At the PET-OMAD-S (machine-learned potential) level, TlPbBr3 (I4/mcm) shows a lowest optical phonon frequency at Γ (imaginary shown as negative) of -40.19 1/cm. At the MACE-MPA-0 (machine-learned potential) level, NiPdTi2 (Pm) (remark: doubtful) shows a lowest optical phonon frequency at Γ (imaginary shown as negative) of 88.07 1/cm. At the PET-OMat-S (machine-learned potential) level, Ti2Sb2TeSe (Imm2) shows a lowest optical phonon frequency at Γ (imaginary shown as negative) of 50.65 1/cm. At the DFT-LDA level, YAgO2 (R-3m) shows a lowest optical phonon frequency at Γ (imaginary shown as negative) of 87.38 1/cm. According to EAM (force field), NiAg4 (I4/mmm) has a lowest optical phonon frequency at Γ (imaginary shown as negative) of 68.90 1/cm. At the PET-OMat-S (machine-learned potential) level, TiFeNiZn (F-43m) shows a lowest optical phonon frequency at Γ (imaginary shown as negative) of 214.5 1/cm. At the MACE-MPA-0 (machine-learned potential) level, Al3AuO6 (P-1) shows a lowest optical phonon frequency at Γ (imaginary shown as negative) of 101.5 1/cm. At the MACE-MPA-0 (machine-learned potential) level, NiVSb2 (P63/mmc) shows a lowest optical phonon frequency at Γ (imaginary shown as negative) of 63.28 1/cm. According to PET-MAD-S 1.6 (machine-learned potential), AgCuSe (copper silver selenide) (P63/mmc) has a lowest optical phonon frequency at Γ (imaginary shown as negative) of -26.36 1/cm. At the DFT (PBEsol) level, Ti3V3MoCo (R-3) shows a lowest optical phonon frequency at Γ (imaginary shown as negative) of 126.3 1/cm. At the DFT (PBEsol) level, NiPdGe2 (P21/m) shows a lowest optical phonon frequency at Γ (imaginary shown as negative) of 97.13 1/cm. According to PET-MAD-S 1.6 (machine-learned potential), MgZnIn2 (R-3m) has a lowest optical phonon frequency at Γ (imaginary shown as negative) of 47.49 1/cm. According to vdW-DF, CS2 (P42/mnm) has a lowest optical phonon frequency at Γ (imaginary shown as negative) of 62.34 1/cm. At the MACE-MPA-0 (machine-learned potential) level, Y4Ni3Pt (P4/mmm) shows a lowest optical phonon frequency at Γ (imaginary shown as negative) of 47.88 1/cm. According to rVV10, C10H14O4Pt (P-1) has a lowest optical phonon frequency at Γ (imaginary shown as negative) of 60.62 1/cm. At the r2SCAN meta-GGA level, Ga2AsTe (P63/mmc) shows a lowest optical phonon frequency at Γ (imaginary shown as negative) of 37.71 1/cm. According to GFN1-xTB (tight binding), Pb5Sn2Te7 (Immm) has a lowest optical phonon frequency at Γ (imaginary shown as negative) of 24.28 1/cm. At the EAM (force field) level, Co2Cu7 (P-31m) shows a lowest optical phonon frequency at Γ (imaginary shown as negative) of 93.16 1/cm. At the PET-OMat-S (machine-learned potential) level, NbW2Ge2Si4 (Fmm2) shows a lowest optical phonon frequency at Γ (imaginary shown as negative) of 108.0 1/cm. At the DFT (PBEsol) level, CuGa2PSe2 (I-4m2) shows a lowest optical phonon frequency at Γ (imaginary shown as negative) of 60.17 1/cm, an onset of the high-absorption region (α ≥ 10/μm) of 1.554 eV, a spectral reflectance at 589 nm of 31.81 %, a n at 589 nm of 3.398, an extinction coefficient at 589 nm of 0.767 and a n at 193 nm of 1.905. According to DFT (PBEsol), InGaSb2 (R-3m) has a lowest optical phonon frequency at Γ (imaginary shown as negative) of 68.48 1/cm. According to MACE-MPA-0 (machine-learned potential), Ir3Ni (R-3m) has a lowest optical phonon frequency at Γ (imaginary shown as negative) of 78.52 1/cm. At the SevenNet-0 (machine-learned potential) level, ZrRuFeSn (F-43m) shows a lowest optical phonon frequency at Γ (imaginary shown as negative) of 76.84 1/cm. At the SevenNet-0 (machine-learned potential) level, EuMgBi2 (I4/mmm) shows a lowest optical phonon frequency at Γ (imaginary shown as negative) of 24.39 1/cm.